DFT results

Q: What does LDA give for tetragonal BaZn₂Sb₂ (100) (space group P4/nmm) (film thickness 10.1 Å)?
A: The workfunction is 3.86 eV.

Task: estimate the HISS result for L21 ScPd₂In (110) (film thickness 6.9 Å).
Answer: workfunction 4.24 eV

Q: What does HSE06 give for trigonal Au₃Sb₂ (112̄0) (space group P3̄m1) (film thickness 9.9 Å)?
A: The workfunction is 4.54 eV.

Task: estimate the AM05 result for the (101) surface of Sc3RuPd2 (space group P4/mmm) (9.2 Å film).
Answer: workfunction 3.07 eV

Q: What does N12 give for the (10-10) surface of BaSr2Au6 (space group P6/mmm) (7.1 Å film)?
A: The workfunction is 3.22 eV.

Task: estimate the vdW-DF-C09 result for the (010) surface of FePd3Cu (space group Cmcm) (8.9 Å film).
Answer: workfunction 4.94 eV

Task: estimate the r2SCAN result for the (010) surface of CaRhZn (space group Pnma) (13.1 Å film).
Answer: workfunction 3.45 eV

Task: estimate the LDA result for orthorhombic La₄GeP₂ (010) (space group Cmcm) (film thickness 13.7 Å).
Answer: workfunction 2.90 eV

Task: estimate the HSE06 result for monoclinic TaTe₂Br₂ (010) (space group C2/m) (film thickness 12.5 Å).
Answer: workfunction 5.88 eV

Q: What does r2SCAN give for tetragonal MgY₂Ga₂ (100) (space group P4/mbm) (film thickness 11.0 Å)?
A: The workfunction is 3.20 eV.

Task: estimate the PBEsol result for a (010) slab of titanium orthosilicate (slab thickness of about 9 Å, indexed in the ordered cell, O atoms nearest the surface replaced with Se).
Answer: workfunction 5.06 eV

Q: What does r2SCAN+SOC give for hexagonal Nb₄B₂SnGe (112̄0) (space group P6̄m2) (film thickness 6.5 Å)?
A: The workfunction is 4.04 eV.

Q: What does r2SCAN give for a (0001) slab of RuIr₂Co₂ (slab thickness of about 10 Å, indexed in the ordered cell, Ir atoms nearest the surface replaced with Ag) (remark: doubtful)?
A: The workfunction is 4.63 eV.

Task: estimate the r2SCAN result for tetragonal NpAsTe (100) (space group P4/nmm) (film thickness 8.1 Å) (remark: doubtful: the cell isn't fully relaxed).
Answer: workfunction 4.44 eV

Q: What does PBEsol give for a (001) slab of Ta₅Mo₂ (film thickness ~14 Å, {310}-oriented with respect to the parent cubic axes, Nb in place of the outermost Ta)?
A: The workfunction is 3.70 eV.

Task: estimate the BLYP result for the (10-10) surface of Ca2MgRh3 (space group P63/mmc) (4.7 Å film).
Answer: workfunction 1.79 eV

Q: What does r2SCAN give for tetragonal HfV₂Ga₄ (101) (space group I4/mmm) (film thickness 4.0 Å)?
A: The workfunction is 4.67 eV.

Task: estimate the r2SCAN+SOC result for hexagonal Au₂Cu₃In (101̄0) (space group P6̄2m) (film thickness 12.7 Å).
Answer: workfunction 4.83 eV

Q: What does HSE06 give for cubic ZrIr₂Zn (110) (space group Fm3̄m) (film thickness 6.6 Å)?
A: The workfunction is 4.45 eV.

Task: estimate the PBEsol result for hexagonal UPtIn (101̄0) (space group P6̄2m) (film thickness 6.3 Å).
Answer: workfunction 3.17 eV

Q: What does v2-sregTM give for tetragonal AuCu₂ (001) (space group I4₁/amd) (film thickness 23.0 Å)?
A: The workfunction is 4.76 eV.

Task: estimate the mBEEF result for tetragonal La₂Pd₄P₃ (100) (space group I4̄m2) (film thickness 4.2 Å).
Answer: workfunction 3.90 eV

Q: What does r2SCAN-L give for tetragonal MoCo₃Al₂ (110) (space group P4/mmm) (film thickness 7.7 Å)?
A: The workfunction is 4.68 eV.

Q: What does PBEsol give for the Nb_{Mo} defect in a sheet of molybdenum ditelluride (1 out of 12)?
A: The workfunction is 5.00 eV.